## PtSbSe (P3m1), (11-20) surface, 7.8 Å film
r²SCAN results
γ_surf: 0.80 J/m2

## (11-20) trigonal AgIr2Mg6 surface (P-3m1), thickness t = 4.5 Å
HSE06 results
remark: doubtful: it includes the strain energy of another functional's geometry
γ_surf: 0.86 J/m2

## (100) tetragonal TiGeO4 surface (I-4m2), thickness t = 3.7 Å
MACE-MPA-0 (machine-learned potential) results
γ_surf: 0.53 J/m2

## (110) orthorhombic AlNiLaMg surface (Cmc21), thickness t = 4.0 Å
r²SCAN results
γ_surf: 1.10 J/m2